Computed values

r2SCAN+rVV10 gives Al-substituted polar orthorhombic Hf0.5Zr0.5O2 with Al on 12.5% of cation sites and 3.12% of the O sites vacant to compensate it (0% biaxial strain relative to the polar phase's (111) plane, lowest-energy orientation for this phase, one Hf14Zr14Al4O62 SQS cell) (remark: the best-oriented polar phase is strongly distorted) an effective number of nearest neighbors of O of 3.1 and a mean bond length at O sites of 2.086 Å.
r2SCAN+rVV10 predicts that Hf0.5Zr0.5O2 + 3.12 at.% Mg (cation basis), orthorhombic Pbca, antipolar, with 1.56% of O sites empty to balance the dopant charge (+3% biaxial strain relative to the polar phase's (001) plane, lowest-energy orientation for this phase, one Zr16Hf15MgO63 SQS cell) has an effective number of nearest neighbors of O of 3.4 and a mean bond length at O sites of 2.154 Å.
r2SCAN+rVV10 predicts that (Sc, W) co-doped monoclinic HfO2 (P21/c) with 12.5% Sc and 6.25% W on the cation sites (relaxed lattice parameters and positions (zero stress), one Hf26Sc4W2O64 SQS, no configurational averaging) has an effective number of nearest neighbors of O of 3.4 and a mean bond length at O sites of 2.111 Å.